{"compound": "α-quartz SiO2(0001) with 9.7 geminal silanols per nm²", "system": "etch step (*O)2SiF2 + HF(g) → (*O)SiF3 + *OH (HF breaking the Si-O back bond), 1.44 nm² cell", "method": "r2SCAN+rVV10", "remark": "not checked against measurements", "adsorption energy before reaction (negative if bound) [eV]": -0.70, "reaction energy (from the separated reactants to the product) [eV]": -0.19, "reaction energy (from the separated reactants to the product, at the best site found) [eV]": -0.45}
{"compound": "amorphous Ga-Zn-O with Ga:Zn = 1:5", "system": "Zn atom (bonded to 4 O at 1.95 to 2.10 Å), non-defective cell, melt-quench realization 1", "method": "DFT (r2SCAN)", "remark": "such values missed their lab check; a learned potential made the glass", "quadrupole coupling C_Q of ⁶⁷Zn [MHz]": 17.9, "field-gradient asymmetry η": 0.59}
{"compound": "corundum (alumina)", "system": "Ge substitutional on Al, in the q = -1 charge state", "method": "DFT-PBEsol", "distance from Ge to O (the 3 nearest O) [Å]": 2.07, "stretching force constant between Ge and O (the 3 nearest O) [eV/Å²]": 4.7, "distance from Ge to O (the 4th to 6th nearest O) [Å]": 2.29, "stretching force constant between Ge and O (the 4th to 6th nearest O) [eV/Å²]": 1.2}
{"compound": "gas-phase reaction Se(SiMe3)2 + NH3 → Se(SiMe3)(NH2) + SiHMe3", "method": "transition-state theory on PBE0-D3(BJ)", "remark": "not checked against measurements; a lower saddle may have been missed; the barrier from the reactants' complex may be much higher", "log10 of the rate per molecule in s⁻¹ under 100 Pa of the co-reactant (200 °C)": -37.7, "log10 of the rate per molecule in s⁻¹ under 100 Pa of the co-reactant (300 °C)": -30.5, "log10 of the rate per molecule in s⁻¹ under 100 Pa of the co-reactant (400 °C)": -25.5}
{"compound": "CaZn5", "space_group": "P6/mmm", "system": "r2SCAN structure", "method": "LAK + Boltzmann transport with a constant mean free path", "remark": "the same calculation in r2SCAN missed its lab check", "apparent carrier density from the size of the mean Hall coefficient at 295 K [×10²² cm⁻³]": 4.62, "Hall mobility at 295 K per nm of mean free path [cm²/(V s)]": 1.11}
{"compound": "a-InGaZnO₄ at a low density of 5.53 g/cm³", "system": "O atom (bonded to 1 Ga and 3 Zn; 3.78 Å from the defect) at an O vacancy holding two H (charge +2; as one H on metal and a hydroxyl; the missing O was bonded to 1 In and 2 Ga; nearest metals Ga at 1.7 Å, In at 2.2 Å, Ga at 2.5 Å, Zn at 3.0 Å and Ga at 3.5 Å)", "method": "DFT (r2SCAN)", "remark": "not checked against measurements; a learned potential made the glass; without the cell's charged background, about 0.2 eV higher per unit of positive charge; with the core hole its sign may differ", "initial-state O 1s binding-energy shift (relative to its element's mean in the defect-free film) [eV]": 0.57, "initial-state O 1s binding-energy shift (relative to the same atom without the defect) [eV]": 0.42}
{"compound": "clean TiN (100) facet", "system": "reaction MoCl5 → MoCl4* + Cl* at a full inhibitor layer of benzotriazole (bound by benzotriazole → C6H4N3* + ½ H2; 5.0 per nm²), 1.78 nm² surface unit cell", "method": "optB88-vdW//r2SCAN+rVV10", "remark": "not checked against measurements; from a constrained structure, not a true saddle; its electronic state is in doubt; the adsorbed precursor is ionized, so this holds only at about one per cell", "activation barrier (from the adsorbed state) [eV]": 4.87}
{"compound": "pristine β-Si₃N₄(0001)", "system": "band of the C-H stretch of CH3 bonded to C (the highest in wavenumber of 3 such; one mode per cell) at the reacting site after the step Hf(NEtMe)4 → Hf(NEtMe)3* + NEtMe*, 1.5 nm² supercell", "method": "DFT-PBEsol", "remark": "not checked against measurements; the product may have lower forms", "infrared intensity (per cell, field normal to the surface) [km/mol]": 0.1}
{"compound": "reaction dmap* → CH3N(CH3)CH2C(CH3)O* + H* on Al/Ni-terminated NiAl(110)", "system": "dmap: 1-dimethylamino-2-propoxide", "method": "RPBE//rev-vdW-DF2", "activation barrier from the adsorbed reactant [eV]": 1.30}
{"compound": "HZO", "space_group": "Pc, No. 7", "system": "Sr substitutional on Hf paired with H at an interstitial site, polar orthorhombic phase, Hf and Zr in alternate (001) planes, charge -3, C1 symmetry, local vibrational mode: the highest of 3", "method": "RPBE at r2SCAN's lattice", "harmonic wavenumber [cm-1]": 1457}
{"compound": "conversion of adsorbed CH₃NCCH₂ and adsorbed oxygen into adsorbed CH₃NCCH and adsorbed OH on Ru(10-11)", "method": "RPBE//rev-vdW-DF2", "activation barrier from the separately adsorbed reactants [eV]": 1.55}
{"compound": "second intermediate in the aqueous cleavage of the Si-O bond of Si(OH)F2-OSiH3 (a cluster model of SiO2) by water (helped by H2SO4)", "system": "3 further explicit waters, etchant at 1 mol/L, its parts already together, associative path; at this point: adduct", "method": "B3LYP-D4/C-PCM", "Si-O distance (bond to the leaving group) [Å]": 1.938}
{"compound": "Mn + Sn system (two neutral atoms in free space)", "system": "CM-frame energies, classical scattering off the repulsive wall of the lowest electronic state found", "method": "scalar-relativistic CCSD(T)", "remark": "not checked against measurements; less sure, as one determinant describes the pair poorly", "momentum-transfer cross section (at 100 eV) [Å²]": 4.57, "momentum-transfer cross section (at 300 eV) [Å²]": 2.79}
{"compound": "gaseous Os(OH)3", "system": "name: trihydroxoosmium", "method": "binary-encounter-Bethe (BEB) theory on Hartree-Fock orbitals with an ωB97M-V threshold", "remark": "not checked against measurements; Hartree-Fock's electronic state may differ from DFT's", "total electron-impact ionization cross section at 70 eV [Å²]": 10.4, "total electron-impact ionization cross section at 100 eV [Å²]": 10.5, "total electron-impact ionization cross section at 200 eV [Å²]": 8.93, "total electron-impact ionization cross section at 500 eV [Å²]": 5.56, "total electron-impact ionization cross section at 1000 eV [Å²]": 3.45}
{"compound": "elementary step *SiHN(C(CH₃)(NCH(CH₃)₂))(CH(CH₃)₂) → *iPr-amd + *SiH on CoSi(100) (Co/Si-terminated)", "system": "iPr-amd: N,N'-diisopropylacetamidinate", "method": "rev-vdW-DF2", "remark": "this method missed its lab check", "activation barrier from the adsorbed reactant [eV]": 0.14}
{"compound": "polar Pca2₁ phase of Hf₀.₅Zr₀.₅O₂ with 18.8 cat.% Ce", "system": "stress-free, Hf₁₃Zr₁₃Ce₆O₆₄ SQS supercell, one configuration", "method": "r2SCAN+rVV10", "volume per cation site [Å³]": 35.00, "mean polar displacement of the anions from their fluorite sites [Å]": 0.249}